Simulation summary

| Compound | Symmetry | System | observed | Theory | Remark | Electron affinity (EA) [eV] |
|---|---|---|---|---|---|---|
| chalcopyrite CuInS2 | I-42d | (110) surface, 3.9 Å film | CuInS2 (chalcopyrite, I-42d): electron affinity = 4.04 eV | PBE+D3 | - | 4.04 |
| (11-20) YLuO<sub>3</sub> surface | P6<sub>3</sub>/mmc | 3.6 Å thick layer | - | AM05 | - | 1.51 |
| tungsten dichloride dioxide | Pmc2<sub>1</sub> | two-dimensional crystal, 1-layer slab | - | HSE06@PBE | - | 5.67 |
| InAlS<sub>3</sub> | Cm | two-dimensional crystal, 1-layer slab | - | HSE06@PBE | doubtful | 4.91 |
| (100) tin dioxide surface | P4<sub>2</sub>/nmc | 14.4 Å thick layer | SnO2 (rutile, P42/mnm): electron affinity = 4.5 eV (approximate, from conduction band minimum versus vacuum) | r2SCAN | - | 6.17 |
| (010) Ba<sub>2</sub>LaTaO<sub>6</sub> surface | C2/m | 9.2 Å thick layer | - | PBEsol | - | 2.42 |
| (001) PbCl2-type thorium disulfide surface | Pnma | 12.8 Å thick layer | - | PBE0 | - | 2.92 |
| (11-20) La<sub>3</sub>YO<sub>6</sub> surface | P3m1 | 5.8 Å thick layer | - | PBE | - | 1.15 |
| (100) t-zirconia surface | - | 9.0 Å thick layer | ZrO2 (phase not stated): electron affinity = 2.5 eV | r2SCAN | - | 1.85 |
| ordered Hf<sub>0.75</sub>Ti<sub>0.25</sub>Se<sub>2</sub> | - | two-dimensional crystal | - | PBEsol | - | 5.26 |
| (010) PbZnS<sub>2</sub> surface | Cm | 3.7 Å thick layer | - | LDA | - | 3.32 |
| (11-20) rhombohedral perovskite lanthanum gallate surface | - | 5.5 Å thick layer | - | PBEsol+D3 | - | 2.94 |
| (001) alpha-sodium metavanadate surface | - | 11.1 Å thick layer | - | PBEsol | - | 3.89 |
| InGaTe2 | P63mc | sheet, 2 layers | - | HSE06@PBE | doubtful | 3.80 |
| (11-20) Hg<sub>2</sub>Zn<sub>2</sub>Se<sub>2</sub>TeS surface | R3m | 4.3 Å thick layer | - | LDA | - | 4.04 |
| (110) ordered Sn<sub>0.5</sub>Ge<sub>0.5</sub> surface | F-43m | hydrogen-terminated film, 4.4 Å thick | - | r2SCAN | - | 3.41 |